Computed values

Rh₂Si (100) (space group Pnma), outer planes as cut: Rh/Rh/Rh/Si at depths of 0.0/0.3/1.0/1.3 Å, axes: 5.5 × 3.9 × 7.4 Å by optB88-vdW//rev-vdW-DF2 (remark: not checked against measurements) => surface formation energy (at mid-range chemical potentials) 2.51 J m-2
SiMe3(NEt2) adsorbed on Ru(0001), with a full layer of H in fcc hollows, coverage 0.99 per nm², intact by r2SCAN+rVV10 (remark: at best metastable, as a reacted form is lower in r2SCAN+rVV10) => deformation energy of the surface 0.01 eV, adsorbate contribution to the deformation energy 0.04 eV, adsorbate-surface interaction energy E_int at the adsorbed geometry -0.77 eV, ΔEc,nl on adsorption (nonlocal dispersion term) -0.61 eV
gaseous N,N'-diisopropylformamidine (HiPr-fmd), C atom (bonded to H and 2 N), isolated molecule by r2SCAN+rVV10 => internuclear distance of the carbon-hydrogen bond 1.10 Å, C-N bond length (min) 1.27 Å, maximum C–N bond length 1.36 Å
hydroxylated α-cristobalite SiO₂(101) with 4.9 single silanols per nm², etch step (*CH2)2(*O)SiF + CH3F(g) → (*CH2)(*O)SiF2 + *CH2(CH3) (CH3F breaking the Si-C back bond; CH2 in place of two of the site's O neighbours), 1.63 nm² cell by ωB97M-V//r2SCAN+rVV10 with a CCSD(T) cluster correction (remark: not checked against measurements) => reactant adsorption energy before reaction (negative means binding) -0.43 eV, reaction energy from the separated reactants to the product 1.16 eV
dissociative (e,2e) reaction of gas-phase PCl₃ leading to neutral PCl₂ and the Cl⁺ ion by CCSD(T)//ωB97X-D3(BJ) (remark: not checked against measurements) => thermochemical threshold at 0 K 16.12 eV
gaseous WCl3(OH), name: trichloro(hydroxo)tungsten by ωB97X-D3(BJ) => maximum Hirshfeld spin population on a single Cl atom 0.17, spin population (Hirshfeld) of the hydroxido ligand 0.09
Σ7 (321)[-111] symmetric tilt grain boundary in L12 Al3Sc by r2SCAN => nearest-neighbour Al–Al spacing (minimum) 2.51 Å, minimum Al-Sc distance 2.75 Å, nearest-neighbour Sc–Sc spacing (minimum) 3.16 Å
gas-phase reaction SiH3Cl → SiH3 + Cl by a collision-limit estimate on r2SCAN-D4//PBE0-D3(BJ) with Lindemann falloff (remark: not checked against measurements) => decadic logarithm of the maximum rate coefficient in s⁻¹ at 300 °C in 100 Pa of N₂ -25.7
aqueous equilibrium [ZrF2(OH)2(H2O)2] + HF + H2O ⇌ [ZrF3(OH)(H2O)4] by PBE0-D3(BJ)/SMD//B3LYP-D4 with no outer waters (remark: not checked against measurements, and ωB97M-V/SMD's mean absolute error on binding constants is 8.1 log units) => logarithm of the equilibrium constant (log_10 K) at 25 °C 2.5
MgO (space group Fm3̄m), zinc-for-magnesium substitution (Zn(Mg)), in its lowest form at each charge by r2SCAN (remark: the supercell may bias an open shell's anisotropy; not checked against measurements) => minimum dE_f/dε over defect orientations for biaxial tensile strain in the (001) plane, q = +1, EF at the VBM -21 meV/%, largest (most positive) strain derivative of the formation energy among defect orientations, (001) biaxial tension, charge state +1, Fermi level at the valence band maximum -4 meV/%, lowest slope of formation energy vs. tensile strain among defect orientations, uniaxial stress along [110], charge +1, Fermi level at the valence band maximum -10 meV/%, max. dE_f/dε over orientations (uniaxial stress ∥ [110], tensile ε > 0, q = +1, EF = E_VBM) -2 meV/%
H₂* + F* → HF* + H* on an Al-terminated Al₃Ti(110) slab by r2SCAN+rVV10//rev-vdW-DF2 (remark: not checked against measurements) => ΔrE for separately adsorbed species 1.17 eV
cubic BN, chlorine-for-nitrogen substitution (Cl(N)) by r2SCAN with HSE06 band edges (remark: an unsure finite-size correction; such peaks were too low in GaN) => emission peak energy for radiative hole capture in charge state +1 3.59 eV
Cl-terminated Si₀.₅Ge₀.₅(100)-(2×1) with one Cl per dimer atom, etch step (*Ge)2(*GeCl)SiCl + HCl(g) → (*Ge)(*GeCl)SiCl2 + *GeH (HCl breaking the Si-Ge back bond), at the Si that starts bonded to Cl at 2.04, Ge at 2.38, Ge at 2.39 and Ge at 2.46 Å, whose 2.38 Å bond breaks, 1.22 nm² cell by transition-state theory on HSE06-D3(BJ)//r2SCAN+rVV10 (remark: r2SCAN+rVV10 missed its lab check on barriers; one random arrangement of the alloy) => log10 of the reaction rate per free site in s⁻¹ from the gas phase at 1 Torr and 25 °C -23.4, log10 of the reaction rate per free site in s⁻¹ from the gas phase at 1 Torr and 250 °C -12.2, log10 of the reaction rate per free site in s⁻¹ from the gas phase at 1 Torr and 600 °C -6.1, decadic logarithm of the barrier-crossing rate constant in s⁻¹ from the adsorbed state at 25 °C -17.3, decadic logarithm of the barrier-crossing rate constant in s⁻¹ from the adsorbed state at 250 °C -5.1
gaseous B(OH), name: hydroxoboron by ωB97M-V without VV10//ωB97X-D3(BJ) => dipole moment 2.98 D
GaInZnO₄ (space group R3m), boron-for-gallium substitution (B(Ga)) by DD-RSH-CAM => shortest B–O bond length, q = +2 1.45 Å, magnitude of the B displacement from its lattice site for defect charge +2 0.51 Å, shortest B–O bond length, q = +1 1.47 Å, magnitude of the B displacement from its lattice site for defect charge +1 0.45 Å, shortest B–O bond length, q = 0 1.48 Å, magnitude of the B displacement from its lattice site for defect charge 0 0.44 Å
gas-phase dissociation Sn(OH)(Me-amd)⁻ (rearranged) → Sn(OH) + Me-amd⁻, Me-amd: N,N'-dimethylacetamidinato by ωB97M-V//ωB97X-D3(BJ) (remark: not checked against measurements) => 0 K dissociation energy 2.01 eV